{"formula": "Nb2S3Se", "sg": "P-6m2", "xc": "GFN1-xTB (tight binding)", "volume [Å³/atom]": 16.4}